{"formula": "hexagonal W₃MoO₈", "sg": "P6̄m2, #187", "xc": "rVV10", "remark": "doubtful: the gap is so narrow that the bands may be inverted", "hole effective mass (harmonic mean over directions) [m₀]": 0.487}
{"formula": "rhombohedral Cs₄BaBr₆", "sg": "R3̄c, #167", "xc": "DFT-PBEsol", "remark": "doubtful", "hole effective mass (harmonic mean over directions) [m₀]": 3.056}
{"formula": "trigonal W₄SSe₇", "sg": "P3m1, #156", "case": "+2.4% biaxial strain in the (0001) plane", "xc": "DFT (LDA)", "hole effective mass (harmonic mean over directions) [m₀]": 0.892}
{"formula": "trigonal Al₂AsP", "sg": "P3m1, #156", "xc": "DFT-PBEsol", "hole effective mass (harmonic mean over directions) [m₀]": 0.346}
{"formula": "monoclinic Hg₂SO₄ (mercurous sulfate)", "sg": "P2/c, #13", "xc": "rev-vdW-DF2", "hole effective mass (harmonic mean over directions) [m₀]": 0.498}
{"formula": "CaPbHf2O6", "sg": "P4/mmm", "xc": "PW91", "remark": "doubtful", "hole effective mass (harmonic mean over directions) [m₀]": 1.883}
{"formula": "orthorhombic Zr₃GeO₈", "sg": "Cmmm, #65", "xc": "DFT-PBE", "hole effective mass (harmonic mean over directions) [m₀]": 2.099, "arithmetic mean of the Voigt and Reuss shear moduli [GPa]": 97.23, "isotropic Young's modulus in the Voigt–Reuss–Hill (VRH) scheme [GPa]": 250.0, "VRH Poisson's ratio": 0.286, "longitudinal sound velocity v_l (polycrystalline) [km s⁻¹]": 7.778}
{"formula": "monoclinic Zn₆MoWN₈", "sg": "Pm, #6", "case": "+0.5% biaxial strain in the (010) plane", "xc": "DFT-PBEsol", "hole effective mass (harmonic mean over directions) [m₀]": 1.412, "elastic strain energy [meV/atom]": 0.432, "mean in-plane stress (negative in compression) [GPa]": 1.266}
{"formula": "monoclinic TaVNb₂O₁₀", "sg": "Cm, #8", "case": "at 10 GPa", "xc": "vdW-DF-cx", "hole effective mass (harmonic mean over directions) [m₀]": 1.814}
{"formula": "monoclinic HfSn₃O₈", "sg": "P2/m, #10", "case": "+2.4% biaxial strain in the (001) plane, other dimensions held", "xc": "DFT-PBEsol", "hole effective mass (harmonic mean over directions) [m₀]": 1.623, "elastic strain energy [meV/atom]": 19.01, "mean in-plane stress (negative in compression) [GPa]": 10.25}
{"formula": "18R-ZnS", "sg": "R3m", "case": "+0.5% uniaxial strain along [0001]", "xc": "WC", "hole effective mass (harmonic mean over directions) [m₀]": 0.397, "experiment": "unstrained ZnS (phase not stated): hole mass 0.59 m_e"}
{"formula": "zinc-blende copper(I) bromide", "case": "+2% biaxial strain in the (111) plane, other dimensions held", "xc": "DFT-PBE", "hole effective mass (harmonic mean over directions) [m₀]": 0.415, "elastic strain energy [meV/atom]": 4.165, "experiment": "unstrained CuBr (F-43m): hole mass 1.4 m_e"}
{"formula": "γ-CuI", "sg": "F-43m", "case": "-2% biaxial strain in the (111) plane", "xc": "rSCAN", "hole effective mass (harmonic mean over directions) [m₀]": 0.533, "experiment": "unstrained CuI (F-43m): hole mass 1.4 m_e (from emission band temperature shift, exciton-electron collision emission)"}
{"formula": "RbBe2BO3F2", "sg": "R32", "case": "-3.6% biaxial strain in the (0001) plane", "xc": "DFT-PBEsol", "hole effective mass (harmonic mean over directions) [m₀]": 1.643, "elastic strain energy [meV/atom]": 27.74, "mean in-plane stress (negative in compression) [GPa]": -9.880}
{"formula": "monoclinic Ca₄SnPbO₈", "sg": "P2/m, #10", "case": "-3% biaxial strain in the (100) plane, other dimensions held", "xc": "DFT-PBE", "remark": "doubtful", "hole effective mass (harmonic mean over directions) [m₀]": 1.917}
{"formula": "GeBiInSe₄", "case": "sheet", "xc": "DFT-PBE", "remark": "doubtful: the gap is so narrow that the bands may be inverted", "hole effective mass (harmonic mean over directions) [m₀]": 0.600}
{"formula": "monoclinic SiWO₅", "sg": "Pm, #6", "case": "+1.5% biaxial strain in the (001) plane, other dimensions held", "xc": "rev-vdW-DF2", "remark": "doubtful", "hole effective mass (harmonic mean over directions) [m₀]": 3.504}
{"formula": "hexagonal K₆ZnTe₄", "sg": "P6₃mc, #186", "xc": "DFT-PBE", "hole effective mass (harmonic mean over directions) [m₀]": 0.804}
{"formula": "orthorhombic Ag₅Cl₃I₂", "sg": "Immm, #71", "xc": "GFN1-xTB (tight binding)", "remark": "doubtful", "hole effective mass (harmonic mean over directions) [m₀]": 0.739}
{"formula": "trigonal Mo₄S₇Se", "sg": "P3m1, #156", "case": "at 1 GPa", "xc": "optB88-vdW", "hole effective mass (harmonic mean over directions) [m₀]": 0.891}
{"formula": "cubic PtSnS", "sg": "P2₁3, #198", "case": "+3.38% shear strain between [110] and [001]", "xc": "DFT-PBEsol", "remark": "doubtful", "hole effective mass (harmonic mean over directions) [m₀]": 0.334}
{"formula": "rhombohedral GaAlO₃", "sg": "R3c, #161", "case": "+1.5% uniaxial strain along [0001]", "xc": "DFT-PBEsol", "hole effective mass (harmonic mean over directions) [m₀]": 1.432, "elastic strain energy [meV/atom]": 2.075, "stress along the uniaxial loading direction (positive for tension) [GPa]": 5.142}
{"formula": "trigonal WMoSTe₃", "sg": "P3m1, #156", "xc": "DFT (LDA)", "hole effective mass (harmonic mean over directions) [m₀]": 1.108}
{"formula": "CdBeSSe", "sg": "P3m1", "xc": "RPBE", "hole effective mass (harmonic mean over directions) [m₀]": 0.378, "arithmetic mean of the Voigt and Reuss shear moduli [GPa]": 22.78, "isotropic Young's modulus in the Voigt–Reuss–Hill (VRH) scheme [GPa]": 60.24, "elastic modulus C11 [GPa]": 74.76, "elastic modulus C12 [GPa]": 39.43}